Relaxed structures from a DFT study of these cases, among others:
- the reaction HBr(g) → HBr(surface, split or whole) on initially bare Si(111), with adatoms and rest atoms (2×2), after adsorbing 0.7 HBr per nm²
- the removal of one surface atom as SiBr(g) on initially bare Si(111), with adatoms and rest atoms (2×2), after adsorbing 0.7 HBr per nm²
- the removal of one surface atom as Si(g) on bare Si(111), with adatoms and rest atoms (2×2)
- the reaction HBr(g) → HBr(surface, split or whole) on initially bare Si(111), with adatoms and rest atoms (2×2), after adsorbing 2.0 HBr per nm²
- the removal of one surface atom as SiBr(g) on initially bare Si(111), with adatoms and rest atoms (2×2), after adsorbing 2.0 HBr per nm²
- the reaction HBr(g) → HBr(surface, split or whole) on initially bare Si(111), with adatoms and rest atoms (2×2), after adsorbing 3.9 HBr per nm²
- the removal of one surface atom as SiHBr(g) on initially bare Si(111), with adatoms and rest atoms (2×2), after adsorbing 3.9 HBr per nm²
- the removal of one surface atom as SiBr2(g) on initially bare Si(111), with adatoms and rest atoms (2×2), after adsorbing 3.9 HBr per nm²

They can include metastable forms and reference structures, such as a clean host or a free molecule. Learned potentials proposed many of the starting structures, and made any amorphous part.

The surface at one coverage (1 Br, 13 H and 75 Si atoms), relaxed in r2SCAN+rVV10 with the first 36 atoms held:
89
Lattice="13.3149 0 0 -6.6574 11.531 0 0 0 29" pbc="T T F"
H 2.221 0.004 2
H 8.894 0.004 2.002
H 5.542 1.939 2.002
H 12.199 1.91 2.002
H 2.236 3.848 2.002
H 8.879 3.847 2
H -1.115 5.782 2.002
H 5.541 5.754 2.002
H -4.421 7.691 2.002
H 2.221 7.691 2
H -1.116 9.598 2.002
H 5.543 9.626 2.002
Si 2.219 0 3.497
Si 8.877 0 3.497
Si -1.11 1.922 3.497
Si 5.548 1.922 3.497
Si 2.219 3.844 3.497
Si 8.877 3.844 3.497
Si -1.11 5.766 3.497
Si 5.548 5.766 3.497
Si -4.438 7.687 3.497
Si 2.219 7.687 3.497
Si -1.11 9.609 3.497
Si 5.548 9.609 3.497
Si 0 0 4.282
Si 6.657 0 4.282
Si 3.329 1.922 4.282
Si 9.986 1.922 4.282
Si 0 3.844 4.282
Si 6.657 3.844 4.282
Si -3.329 5.766 4.282
Si 3.329 5.766 4.282
Si 0 7.687 4.282
Si 6.657 7.687 4.282
Si -3.329 9.609 4.282
Si 3.329 9.609 4.282
Si 0.067 0.001 6.627
Si 3.309 1.877 6.622
Si 9.948 1.991 6.631
Si 6.722 3.849 6.627
Si 9.95 5.714 6.627
Si 3.3 5.805 6.621
Si 0.047 7.684 6.62
Si 3.298 9.555 6.625
Si -3.349 9.657 6.623
Si 6.66 0.016 6.663
Si -0.013 3.846 6.663
Si 6.669 7.673 6.663
Si 11.093 0.008 7.069
Si 4.448 3.844 7.119
Si -2.225 7.682 7.119
Si 4.455 0.001 7.5
Si 1.107 1.943 7.489
Si 7.76 1.918 7.532
Si -2.21 3.85 7.532
Si 1.102 5.753 7.493
Si 7.764 5.772 7.54
Si 4.458 7.682 7.482
Si 1.094 9.623 7.48
Si 7.763 9.592 7.49
Si 11.089 0.02 9.344
Si 4.446 3.847 9.381
Si -2.227 7.686 9.381
Si 4.445 0.014 9.896
Si 1.13 1.928 9.885
Si 7.816 2.068 9.94
Si 10.947 3.876 9.94
Si 7.832 5.656 9.943
Si 1.091 5.76 9.889
Si 4.441 7.654 9.878
Si -5.514 9.601 9.888
Si 1.092 9.606 9.876
Si 8.987 0.039 10.466
Si 12.122 1.85 10.463
Si 5.491 2.073 10.533
Si 2.39 3.856 10.539
Si 5.506 5.612 10.534
Si -1.212 5.894 10.533
Si -4.284 7.649 10.534
Si -1.204 9.47 10.538
Si 5.48 9.729 10.476
Si 2.226 0.004 10.626
Si 2.215 7.685 10.576
Si 8.872 3.854 11.036
Si 11.086 0.013 11.764
Si 4.447 3.851 11.974
Si -2.22 7.681 11.974
H 2.215 0.005 12.12
Br 2.224 7.702 12.833

The surface at one coverage (1 Br, 13 H and 75 Si atoms), relaxed in r2SCAN+rVV10 with the first 36 atoms held:
89
Lattice="13.3149 0 0 -6.6574 11.531 0 0 0 29" pbc="T T F"
H 2.221 0.004 2
H 8.894 0.004 2.002
H 5.542 1.939 2.002
H 12.199 1.91 2.002
H 2.236 3.848 2.002
H 8.879 3.847 2
H -1.115 5.782 2.002
H 5.541 5.754 2.002
H -4.421 7.691 2.002
H 2.221 7.691 2
H -1.116 9.598 2.002
H 5.543 9.626 2.002
Si 2.219 0 3.497
Si 8.877 0 3.497
Si -1.11 1.922 3.497
Si 5.548 1.922 3.497
Si 2.219 3.844 3.497
Si 8.877 3.844 3.497
Si -1.11 5.766 3.497
Si 5.548 5.766 3.497
Si -4.438 7.687 3.497
Si 2.219 7.687 3.497
Si -1.11 9.609 3.497
Si 5.548 9.609 3.497
Si 0 0 4.282
Si 6.657 0 4.282
Si 3.329 1.922 4.282
Si 9.986 1.922 4.282
Si 0 3.844 4.282
Si 6.657 3.844 4.282
Si -3.329 5.766 4.282
Si 3.329 5.766 4.282
Si 0 7.687 4.282
Si 6.657 7.687 4.282
Si -3.329 9.609 4.282
Si 3.329 9.609 4.282
Si 3.413 1.923 6.631
Si -0.028 3.905 6.626
Si 3.307 5.711 6.621
Si 9.952 5.717 6.623
Si 0.058 7.689 6.619
Si 6.716 7.684 6.621
Si -3.35 9.666 6.622
Si 3.296 9.657 6.621
Si 6.633 11.471 6.623
Si 6.652 0.002 6.67
Si 9.983 1.924 6.666
Si 6.653 3.844 6.67
Si 1.122 1.923 7.064
Si -2.22 7.687 7.101
Si 4.438 7.688 7.101
Si 11.1 0.006 7.484
Si 7.764 1.921 7.478
Si -2.217 3.84 7.497
Si 4.443 3.853 7.531
Si 1.118 5.774 7.515
Si 7.758 5.764 7.511
Si -5.54 9.602 7.515
Si 1.101 9.611 7.502
Si -2.215 11.525 7.533
Si 1.087 1.924 9.337
Si -2.197 7.728 9.365
Si 4.459 7.652 9.364
Si 7.653 1.933 9.841
Si 4.468 0.092 9.943
Si 4.47 3.759 9.94
Si -2.197 3.913 9.896
Si 1.11 5.786 9.938
Si 7.786 5.819 9.913
Si 1.125 9.55 9.904
Si 7.765 9.593 9.938
Si 4.474 11.466 9.881
Si 2.143 0.134 10.461
Si -0.972 1.926 10.488
Si 2.145 3.713 10.46
Si 5.457 5.889 10.529
Si -1.183 5.973 10.54
Si -4.223 7.714 10.536
Si 2.437 7.665 10.54
Si 5.472 9.405 10.542
Si -1.201 9.494 10.53
Si 8.859 0.029 10.56
Si 8.855 3.818 10.611
Si 5.572 1.926 10.995
Si 1.115 1.923 11.768
Si -2.198 7.729 11.97
Si 4.456 7.656 11.974
H 8.864 3.812 12.105
Br 8.92 0.023 12.818

The surface at one coverage (3 Br, 15 H and 75 Si atoms), relaxed in r2SCAN+rVV10 with the first 36 atoms held:
93
Lattice="13.3149 0 0 -6.6574 11.531 0 0 0 29" pbc="T T F"
H 2.221 0.004 2
H 8.894 0.004 2.002
H 5.542 1.939 2.002
H 12.199 1.91 2.002
H 2.236 3.848 2.002
H 8.879 3.847 2
H -1.115 5.782 2.002
H 5.541 5.754 2.002
H -4.421 7.691 2.002
H 2.221 7.691 2
H -1.116 9.598 2.002
H 5.543 9.626 2.002
Si 2.219 0 3.497
Si 8.877 0 3.497
Si -1.11 1.922 3.497
Si 5.548 1.922 3.497
Si 2.219 3.844 3.497
Si 8.877 3.844 3.497
Si -1.11 5.766 3.497
Si 5.548 5.766 3.497
Si -4.438 7.687 3.497
Si 2.219 7.687 3.497
Si -1.11 9.609 3.497
Si 5.548 9.609 3.497
Si 0 0 4.282
Si 6.657 0 4.282
Si 3.329 1.922 4.282
Si 9.986 1.922 4.282
Si 0 3.844 4.282
Si 6.657 3.844 4.282
Si -3.329 5.766 4.282
Si 3.329 5.766 4.282
Si 0 7.687 4.282
Si 6.657 7.687 4.282
Si -3.329 9.609 4.282
Si 3.329 9.609 4.282
Si 0.059 0.001 6.623
Si 3.3 1.872 6.623
Si 9.957 1.973 6.623
Si 6.716 3.844 6.623
Si 9.957 5.716 6.623
Si 3.3 5.817 6.623
Si 0.059 7.688 6.623
Si 3.3 9.56 6.623
Si -3.357 9.661 6.623
Si 6.658 0.001 6.669
Si 0 3.845 6.669
Si 6.658 7.688 6.669
Si 11.096 0.001 7.087
Si 4.439 3.844 7.087
Si -2.219 7.688 7.087
Si 4.453 0.001 7.515
Si 1.103 1.935 7.515
Si 7.76 1.91 7.515
Si -2.204 3.845 7.515
Si 1.103 5.754 7.515
Si 7.76 5.779 7.515
Si 4.453 7.688 7.515
Si 1.103 9.622 7.515
Si 7.76 9.598 7.515
Si 11.096 0.001 9.316
Si 4.439 3.845 9.316
Si -2.219 7.689 9.316
Si 4.435 0.001 9.923
Si 1.112 1.92 9.923
Si 7.769 1.925 9.923
Si 11.093 3.845 9.923
Si 1.111 5.769 9.923
Si 7.769 5.763 9.923
Si 4.435 7.688 9.923
Si -5.546 9.613 9.923
Si 1.112 9.607 9.923
Si 9.079 0.001 10.548
Si 12.105 1.748 10.548
Si 5.447 2.098 10.548
Si 2.422 3.845 10.548
Si 5.447 5.592 10.548
Si -1.21 5.941 10.548
Si -4.236 7.688 10.548
Si -1.21 9.435 10.548
Si 5.447 9.785 10.548
Si 2.219 0.001 10.651
Si 8.877 3.845 10.651
Si 2.22 7.688 10.651
Si 11.096 0.001 11.966
Si 4.438 3.845 11.966
Si -2.219 7.689 11.966
H 2.22 0.001 12.145
H 8.877 3.844 12.145
H 2.219 7.688 12.145
Br 11.096 0.002 14.205
Br 4.438 3.846 14.205
Br -2.219 7.69 14.205

The surface at one coverage (3 Br, 15 H and 75 Si atoms), relaxed in r2SCAN+rVV10 with the first 36 atoms held:
93
Lattice="13.3149 0 0 -6.6574 11.531 0 0 0 29" pbc="T T F"
H 2.221 0.004 2
H 8.894 0.004 2.002
H 5.542 1.939 2.002
H 12.199 1.91 2.002
H 2.236 3.848 2.002
H 8.879 3.847 2
H -1.115 5.782 2.002
H 5.541 5.754 2.002
H -4.421 7.691 2.002
H 2.221 7.691 2
H -1.116 9.598 2.002
H 5.543 9.626 2.002
Si 2.219 0 3.497
Si 8.877 0 3.497
Si -1.11 1.922 3.497
Si 5.548 1.922 3.497
Si 2.219 3.844 3.497
Si 8.877 3.844 3.497
Si -1.11 5.766 3.497
Si 5.548 5.766 3.497
Si -4.438 7.687 3.497
Si 2.219 7.687 3.497
Si -1.11 9.609 3.497
Si 5.548 9.609 3.497
Si 0 0 4.282
Si 6.657 0 4.282
Si 3.329 1.922 4.282
Si 9.986 1.922 4.282
Si 0 3.844 4.282
Si 6.657 3.844 4.282
Si -3.329 5.766 4.282
Si 3.329 5.766 4.282
Si 0 7.687 4.282
Si 6.657 7.687 4.282
Si -3.329 9.609 4.282
Si 3.329 9.609 4.282
Si 3.393 1.923 6.623
Si -0.025 3.901 6.62
Si 3.293 5.716 6.62
Si 9.955 5.712 6.623
Si 0.062 7.682 6.62
Si 6.719 7.694 6.62
Si -3.364 9.661 6.62
Si 3.298 9.665 6.623
Si 6.633 11.476 6.62
Si 10.001 1.923 6.678
Si 6.651 3.857 6.678
Si -0.007 11.52 6.678
Si 1.111 1.923 7.081
Si -2.219 7.688 7.08
Si 4.438 7.689 7.08
Si 11.109 0.001 7.522
Si 7.768 1.923 7.452
Si -2.207 3.845 7.522
Si 4.432 3.855 7.522
Si 1.11 5.767 7.543
Si 7.762 5.777 7.522
Si -5.547 9.61 7.543
Si 1.104 9.599 7.522
Si -2.225 11.522 7.522
Si 1.085 1.923 9.31
Si -2.207 7.71 9.31
Si 4.451 7.667 9.31
Si 7.767 1.923 9.81
Si -2.166 3.896 9.935
Si 4.368 3.864 9.934
Si 7.786 5.838 9.935
Si 1.128 9.539 9.934
Si -2.289 11.512 9.935
Si 4.491 11.481 9.934
Si 1.11 5.766 9.983
Si -5.548 9.61 9.983
Si 8.876 0.002 10.626
Si 2.062 0.198 10.555
Si -0.899 1.923 10.555
Si 5.55 1.923 10.626
Si 2.062 3.648 10.556
Si 8.876 3.843 10.625
Si 5.443 5.948 10.555
Si -1.201 6.002 10.556
Si 2.469 7.65 10.555
Si -4.189 7.726 10.556
Si -1.214 9.428 10.554
Si 5.457 9.375 10.556
Si 1.087 1.922 11.97
Si -2.207 7.708 11.97
Si 4.45 7.668 11.97
H 8.845 0.056 12.119
H 5.611 1.923 12.12
H 8.845 3.789 12.119
Br 1.087 1.922 14.209
Br -2.205 7.71 14.209
Br 4.45 7.667 14.209

The surface at one coverage (6 Br, 18 H and 75 Si atoms), relaxed in r2SCAN+rVV10 with the first 36 atoms held:
99
Lattice="13.3149 0 0 -6.6574 11.531 0 0 0 29" pbc="T T F"
H 2.221 0.004 2
H 8.894 0.004 2.002
H 5.542 1.939 2.002
H 12.199 1.91 2.002
H 2.236 3.848 2.002
H 8.879 3.847 2
H -1.115 5.782 2.002
H 5.541 5.754 2.002
H -4.421 7.691 2.002
H 2.221 7.691 2
H -1.116 9.598 2.002
H 5.543 9.626 2.002
Si 2.219 0 3.497
Si 8.877 0 3.497
Si -1.11 1.922 3.497
Si 5.548 1.922 3.497
Si 2.219 3.844 3.497
Si 8.877 3.844 3.497
Si -1.11 5.766 3.497
Si 5.548 5.766 3.497
Si -4.438 7.687 3.497
Si 2.219 7.687 3.497
Si -1.11 9.609 3.497
Si 5.548 9.609 3.497
Si 0 0 4.282
Si 6.657 0 4.282
Si 3.329 1.922 4.282
Si 9.986 1.922 4.282
Si 0 3.844 4.282
Si 6.657 3.844 4.282
Si -3.329 5.766 4.282
Si 3.329 5.766 4.282
Si 0 7.687 4.282
Si 6.657 7.687 4.282
Si -3.329 9.609 4.282
Si 3.329 9.609 4.282
Si 3.334 1.926 6.62
Si -0.032 3.819 6.601
Si 6.662 3.837 6.635
Si -3.33 5.768 6.641
Si 3.369 5.775 6.611
Si -0.003 7.709 6.604
Si -3.335 9.612 6.631
Si 0.011 11.524 6.635
Si 6.648 11.511 6.631
Si 10.004 1.939 6.66
Si 6.629 7.686 6.658
Si 3.335 9.624 6.662
Si 1.12 5.75 7.2
Si 4.443 0.005 7.399
Si 1.105 1.907 7.357
Si 7.777 1.915 7.423
Si 4.442 3.842 7.423
Si 7.759 5.768 7.423
Si -2.216 7.694 7.403
Si 1.116 9.602 7.448
Si 7.764 9.598 7.439
Si 11.108 0.02 7.488
Si -2.216 3.872 7.497
Si 4.405 7.697 7.508
Si 1.121 5.705 9.462
Si 4.445 0.026 9.744
Si 1.095 1.919 9.683
Si 7.779 1.908 9.776
Si 4.441 3.837 9.783
Si 7.771 5.746 9.782
Si -2.168 7.713 9.75
Si 1.088 9.543 9.819
Si 7.752 9.576 9.808
Si 11.138 0.032 9.881
Si -2.172 3.913 9.893
Si 4.34 7.676 9.917
Si 2.187 3.842 10.44
Si 2.214 0.013 10.457
Si 5.539 5.761 10.544
Si -0.954 5.867 10.532
Si -4.389 7.657 10.516
Si 2.222 11.492 10.537
Si 5.558 1.926 10.556
Si 8.88 3.832 10.583
Si 2.036 7.516 10.611
Si 5.535 9.592 10.634
Si -1.135 9.652 10.554
Si -1.044 1.99 10.653
H 5.548 1.905 12.048
H -1.166 9.648 12.044
H 8.745 3.828 12.064
H 5.591 9.616 12.125
Si 0.629 6.376 12.284
Si 1.409 4.163 12.629
Br 2.274 0.18 12.711
Br 5.487 5.645 12.794
Br -4.269 7.599 12.76
Br 2.192 11.529 12.791
Si -0.464 2.69 12.86
H 2.386 3.989 13.736
H -0.204 1.597 13.826
Br -2.128 3.895 13.77
Br 0.034 7.451 14.145

A gas (1 Br, 1 H and 1 Si atoms), relaxed in r2SCAN+rVV10:
3
pbc="F F F"
Si 0.37 -0.489 -0.621
H 1.215 0.313 0.366
Br -1.584 0.176 0.255

The surface at one coverage (9 Br, 21 H and 75 Si atoms), relaxed in r2SCAN+rVV10 with the first 36 atoms held:
105
Lattice="13.3149 0 0 -6.6574 11.531 0 0 0 29" pbc="T T F"
H 2.221 0.004 2
H 8.894 0.004 2.002
H 5.542 1.939 2.002
H 12.199 1.91 2.002
H 2.236 3.848 2.002
H 8.879 3.847 2
H -1.115 5.782 2.002
H 5.541 5.754 2.002
H -4.421 7.691 2.002
H 2.221 7.691 2
H -1.116 9.598 2.002
H 5.543 9.626 2.002
Si 2.219 0 3.497
Si 8.877 0 3.497
Si -1.11 1.922 3.497
Si 5.548 1.922 3.497
Si 2.219 3.844 3.497
Si 8.877 3.844 3.497
Si -1.11 5.766 3.497
Si 5.548 5.766 3.497
Si -4.438 7.687 3.497
Si 2.219 7.687 3.497
Si -1.11 9.609 3.497
Si 5.548 9.609 3.497
Si 0 0 4.282
Si 6.657 0 4.282
Si 3.329 1.922 4.282
Si 9.986 1.922 4.282
Si 0 3.844 4.282
Si 6.657 3.844 4.282
Si -3.329 5.766 4.282
Si 3.329 5.766 4.282
Si 0 7.687 4.282
Si 6.657 7.687 4.282
Si -3.329 9.609 4.282
Si 3.329 9.609 4.282
Si 0.001 0.002 6.646
Si 6.667 0.005 6.626
Si 3.325 1.933 6.625
Si 9.982 1.915 6.625
Si 0.009 3.842 6.626
Si 6.659 3.846 6.646
Si -3.334 5.773 6.625
Si 3.328 5.759 6.625
Si 0.001 7.689 6.646
Si 6.669 7.689 6.625
Si -3.334 9.606 6.625
Si 3.329 9.62 6.625
Si 4.439 0.002 7.362
Si 11.092 0.003 7.436
Si 1.114 1.927 7.437
Si 7.771 1.92 7.437
Si -2.218 3.845 7.362
Si 4.435 3.845 7.437
Si 1.113 5.763 7.429
Si 7.771 5.772 7.436
Si -2.223 7.69 7.428
Si 4.44 7.689 7.361
Si -5.545 9.607 7.437
Si 1.114 9.616 7.429
Si 4.433 0.016 9.686
Si 11.09 3.832 9.686
Si 4.456 7.69 9.686
Si 11.094 0.003 9.796
Si 1.114 1.927 9.798
Si 7.771 1.921 9.797
Si 4.436 3.846 9.797
Si 1.123 5.747 9.799
Si 7.771 5.772 9.797
Si -2.24 7.69 9.798
Si -5.545 9.607 9.797
Si 1.123 9.632 9.798
Si 2.245 0.001 10.519
Si -1.118 1.946 10.519
Si 5.539 1.903 10.52
Si 8.903 3.847 10.518
Si -1.125 5.74 10.476
Si 5.538 5.788 10.519
Si 2.254 7.69 10.475
Si -1.124 9.64 10.476
Si 5.537 9.592 10.518
Si 8.887 0.017 10.624
Si 2.23 3.832 10.624
Si 8.862 7.689 10.625
H 2.352 0.009 11.999
H 5.476 1.817 12
H 12.133 2.031 12
H 9.009 3.836 11.999
H 5.495 5.886 12
H 5.491 9.495 11.999
Br -1.24 5.545 12.72
Br 2.481 7.69 12.719
Br -1.237 9.837 12.72
Si 8.883 0.008 13.011
Si 2.225 3.84 13.01
Si 8.871 7.689 13.011
H 1.549 5.005 13.6
H -3.098 7.695 13.602
H 1.553 10.373 13.601
Br 7.838 1.791 13.834
Br 1.183 2.055 13.834
Br 4.291 3.857 13.834
Br 7.856 5.889 13.834
Br -5.473 9.481 13.834
Br 4.292 11.526 13.834

A gas (2 Br, 1 H and 1 Si atoms, net moment 1 μB), relaxed in r2SCAN+rVV10:
4
pbc="F F F"
Si 0.201 -0.002 -0.486
H 1.533 0.004 0.174
Br -0.871 1.827 0.147
Br -0.863 -1.829 0.165

The surface at one coverage (12 Br, 24 H and 75 Si atoms), relaxed in r2SCAN+rVV10 with the first 36 atoms held:
111
Lattice="13.3149 0 0 -6.6574 11.531 0 0 0 29" pbc="T T F"
H 2.221 0.004 2
H 8.894 0.004 2.002
H 5.542 1.939 2.002
H 12.199 1.91 2.002
H 2.236 3.848 2.002
H 8.879 3.847 2
H -1.115 5.782 2.002
H 5.541 5.754 2.002
H -4.421 7.691 2.002
H 2.221 7.691 2
H -1.116 9.598 2.002
H 5.543 9.626 2.002
Si 2.219 0 3.497
Si 8.877 0 3.497
Si -1.11 1.922 3.497
Si 5.548 1.922 3.497
Si 2.219 3.844 3.497
Si 8.877 3.844 3.497
Si -1.11 5.766 3.497
Si 5.548 5.766 3.497
Si -4.438 7.687 3.497
Si 2.219 7.687 3.497
Si -1.11 9.609 3.497
Si 5.548 9.609 3.497
Si 0 0 4.282
Si 6.657 0 4.282
Si 3.329 1.922 4.282
Si 9.986 1.922 4.282
Si 0 3.844 4.282
Si 6.657 3.844 4.282
Si -3.329 5.766 4.282
Si 3.329 5.766 4.282
Si 0 7.687 4.282
Si 6.657 7.687 4.282
Si -3.329 9.609 4.282
Si 3.329 9.609 4.282
Si 0.015 0.007 6.637
Si 6.666 0.006 6.631
Si 3.31 1.911 6.627
Si 9.992 1.917 6.626
Si 0.002 3.845 6.63
Si 6.661 3.837 6.646
Si 3.326 5.773 6.616
Si 9.981 5.758 6.618
Si 0.01 7.706 6.649
Si 6.66 7.692 6.637
Si -3.321 9.622 6.616
Si 3.335 9.595 6.631
Si 4.448 0.007 7.415
Si 7.788 1.91 7.435
Si 4.413 3.839 7.37
Si 11.095 3.841 7.402
Si 1.111 5.767 7.409
Si 7.77 5.772 7.42
Si -2.235 7.687 7.375
Si 4.443 7.675 7.435
Si -5.529 9.614 7.408
Si 1.134 9.638 7.449
Si 4.447 11.52 7.383
Si 1.098 1.931 7.459
H 4.434 11.51 8.885
Si 4.365 3.845 9.7
Si 11.05 3.841 9.745
Si -2.253 7.704 9.71
Si 4.481 0.028 9.761
Si 1.07 1.917 9.83
Si 7.77 1.95 9.791
Si 1.078 5.759 9.758
Si 7.761 5.789 9.777
Si 4.35 7.618 9.793
Si -5.453 9.673 9.751
Si 1.163 9.656 9.815
H 6.469 9.806 10.237
H 4.97 8.855 10.318
Si -1.151 5.784 10.435
Si 2.287 0.042 10.541
Si 5.541 1.989 10.466
Si 5.527 5.708 10.473
Si -1.099 9.591 10.462
Si 2.185 3.867 10.622
Si 8.86 3.871 10.555
Si -4.45 7.714 10.579
Si 2.156 7.669 10.556
Si -1.094 2.108 10.8
Si 8.595 0.076 10.984
H 4.899 10.573 11.54
Si 10.875 0.354 11.705
H 5.551 2.082 11.945
H -1.138 9.451 11.936
H 2.3 0.001 12.024
H 8.906 3.839 12.043
H 2.188 7.664 12.039
H -0.761 2.834 12.059
Br 5.575 5.251 12.666
Br -1.103 5.972 12.672
H -0.853 11.513 12.701
Si 8.633 7.899 12.93
Si 0.6 11.491 12.948
Si 2.054 3.821 13.009
Br 6.564 8.649 13.23
H 0.704 3.382 13.4
Br 3.459 2.304 13.842
Br -3.301 9.387 13.824
Si 11.389 0.829 13.977
Br 0.945 9.576 14.022
Br 0.283 0.596 14.051
Br 2.348 5.71 14.14
Br 8.84 6.057 14.136
Br 7.614 1.706 14.263
Br 10.997 2.921 14.593
Br 3.941 10.982 15.506
